Calculated properties

Ti2Al3C4 [P63/mmc] (in the unit cell of Zr2Al3C4) was studied in PBEsol, where its electronic DOS in a window of about ±0.4 eV centered on the Fermi energy equals 0.189 states/eV per atom. Within LDA, MnS [Cmc21] (uniaxial [100] strain of +0.75%) is found to have a magnetic moment per atom of 0.00 μ_B/atom. Li2MnV3O8 [R3m] was studied in PBE, where its average volume per atom equals 10.3 Å³/atom. Within PBE, ordered Ge2.5Si0.5N4 [Pm] (uniaxial [001] strain of -2%) is found to have a largest Ge–ligand distance in the first coordination shell of 1.878 Å and a mean lateral strain ε_lat of 0.583 %. Within r2SCAN, Zn2HfSnO6 [R3] (+0.8% isotropic strain within the (10-10) plane) is found to have a theoretical lowest direct bandgap of 3.061 eV. Within r²SCAN+rVV10, PtOTe [P3m1] is found to have an a of 3.641 Å, a c lattice constant of 4.304 Å, a crystal density of 11.38 g cm⁻³ and a mean distance to the closest neighbouring atom of 2.407 Å. Sn2Sb2Se5 [Cm] (uniaxial [100] strain of -3%) was studied in LDA, where its strain energy equals 4.722 meV/atom and its uniaxial tensile stress (negative in compression) equals -1.888 GPa. Y4Al4Ge3Si [Amm2] (+2% biaxial strain in the (001) plane) was studied in PBEsol, where its average volume per atom equals 20.2 Å³/atom.